gaseous MgF(OH)⁺, doublet, cation of: fluoro(hydroxo)magnesium | ωB97X-D3(BJ) | ω_1 (harmonic, 6 modes in ascending order) 70 cm⁻¹ | ω_2 (harmonic, 6 modes in ascending order) 75 cm⁻¹ | ω_3 (harmonic, 6 modes in ascending order) 337 cm⁻¹ | ω_4 (harmonic, 6 modes in ascending order) 396 cm⁻¹ | ω_5 (harmonic, 6 modes in ascending order) 827 cm⁻¹ | ω_6 (harmonic, 6 modes in ascending order) 3646 cm⁻¹
CH3CHCHC adsorbed on Al-terminated Al3Ti(110) | r2SCAN+rVV10//rev-vdW-DF2 (remark: the same calculation in rev-vdW-DF2 missed its lab check) | reaction energy of formation from gaseous CH4 and gaseous H2 4.41 eV
a-ZrO2, one He atom, single-cell bottleneck in a ring containing 4 zirconium and 4 oxygen atoms, center-to-nearest-atom distance 1.54 Å in the pristine glass, closest approach 1.93 Å between He and O | transition-state theory on r2SCAN+rVV10 (remark: not checked against measurements; a learned potential made the glass; bonds of the glass change; uncertain by an order of magnitude or more; a real film may be far more permeable) | base-10 logarithm of the gas permeability of that cell in mol/(m·s·Pa) at 25 °C in the dilute limit -53.5 | base-10 logarithm of the gas permeability of that cell in mol/(m·s·Pa) at 200 °C in the dilute limit -38.8 | base-10 logarithm of the gas permeability of that cell in mol/(m·s·Pa) at 400 °C in the dilute limit -31.3
bare W(110), C atom (in C4H10Ga; bonded to 2 H, C and Ga) of reacted GaEt3 (split into C4H10Ga (on W) and C2H5 (on W)), coverage 0.88 per nm² | r2SCAN+rVV10 (remark: other products may be lower) | C-H bond length (min) 1.09 angstrom | largest bond length d(C–H) 1.10 angstrom | C–C bond length 1.53 angstrom | d_C-Ga 1.99 angstrom | height above the topmost non-hydrogen atom of the adsorbate-free surface 3.7 angstrom
β-Ga2O3 in C2/m, N on O's site, charge +2, spin 1/2, on the O site with 3 Ga at a mean 1.91 Å, about C1 symmetry, nucleus: N with 1 O at 1.35 Å and 2 Ga at 1.95 to 2.10 Å, part of the defect and with the most spin | HSE | p-projected spin magnetization within the atom's PAW sphere 0.463 electrons
interstitial Mo atom inside a free-standing 2H-MoS2 monolayer at +2% biaxial strain | r2SCAN+rVV10 (remark: such values missed their lab check) | E(+/0) - E_VBM 0.10 eV | E_CBM - E(+/0) 1.19 eV | ε(+1/0) vs. vacuum -5.91 eV | E(0/-) - E_VBM 1.70 eV | E_CBM - E(0/-) -0.40 eV | ε(0/-1) vs. vacuum -4.32 eV
α-cristobalite SiO2(101) slab with single (Q3) silanols at a coverage of 4.9 nm⁻², Hf atom (in C7H10HfN; bonded to N and 6 C, and to 2 O of the surface) of the adsorbed product of the step O-Hf(C5H5)(NMe2)2* → O-Hf(C5H5)(NMeCH2)* + HNMe2 (earlier: HfCp(NMe2)3 binds at O-H and loses NMe2 as HNMe2), surface concentration Γ = 0.61 nm⁻² | r2SCAN ΔSCF on r2SCAN+rVV10 geometries (remark: its lab check passed, but had no case like this; its calibration, in a metal, may not carry over; the product may have lower forms; less sure for a transition metal in a compound) | Hf 4f7/2 XPS peak position on a binding-energy scale zeroed at the adsorbate-free surface's vacuum level and calibrated with one measured line 21.06 eV
isolated Hf⁰–W⁰ atom pair, lowest-energy electronic solution found, vs. two non-interacting atoms | scalar-relativistic r2SCAN (remark: not checked against measurements; lacks spin-orbit coupling, which matters here) | interaction potential at an internuclear distance of 1.1 Å 152.3 eV | interaction potential at an internuclear distance of 1.2 Å 91.24 eV | interaction potential at an internuclear distance of 1.3 Å 54.23 eV | interaction potential at an internuclear distance of 1.4 Å 31.54 eV | interaction potential at an internuclear distance of 1.5 Å 17.71 eV | interaction potential at an internuclear distance of 1.6 Å 9.225 eV
single Pt atom on unsupported 1H-phase MoTe2 monolayer with one Mo atom removed, at its final position after adsorption | r2SCAN+rVV10 | Bader charge of Pt -0.55 e | site-projected moment of Pt (Hirshfeld scheme) 0.00 μ_B | total magnetic moment 0 μ_B | minimum Pt–Te distance 2.66 angstrom
amorphous TiO2 with 4.1 OH per nm², reaction O-H* + MoCl5 → O-MoCl4* + HCl at a full inhibitor layer of acetylacetone (enol) (bound by Hacac + OH* → C5H7O2* + H2O; 2.0 per nm²), 1.46 nm² cell | r2SCAN+rVV10 (remark: one patch of a glass that a learned potential made) | length of the reacting H–Cl bond in the transition-state structure 1.47 angstrom | length of the reacting Mo–O bond in the transition-state structure 1.86 angstrom | length of the reacting O–H bond in the transition-state structure 1.32 angstrom | length of the reacting Mo–Cl bond in the transition-state structure 2.76 angstrom
W(110)/amorphous SiO2/W(110) with an excess of 1.8 O atoms nm⁻², Si atom (bonded to 2 O at 1.68 to 1.70 Å, 1 Si at 2.39 Å and 2 W at 2.52 to 2.74 Å; 2.0 Å into the amorphous SiO2 from the electrode's outer plane) in a stack | PBEsol ΔSCF on r2SCAN geometries (remark: atoms' shifts narrowly missed their lab check; one small model of the interface; the stack has a lower, rebuilt form; the oxide's binding energies are probably too high) | BE(Si 2p) from the Fermi level after calibration against a single measured line 101.08 eV
amorphous multicomponent oxide with In, Ga and Zn cations in a mole ratio of 3:1:1, O atom (bonded to 3 In and 1 Zn; 3.58 Å from the defect) at interstitial H (charge -1; as a hydroxyl; nearest metals Zn at 2.5 Å, Ga at 2.5 Å, Zn at 2.5 Å, In at 2.6 Å and In at 2.8 Å) | LAK on r2SCAN geometries (remark: such values missed their lab check; a learned potential made the glass; it may ionize in a larger cell; metals trap two of the electrons, and in HSE06 such forms are almost never as stable as charge +1; includes a lasting rearrangement of the glass; the sign means little, as η is near 1) | ¹⁷O quadrupole coupling constant (C_Q) -2.28 MHz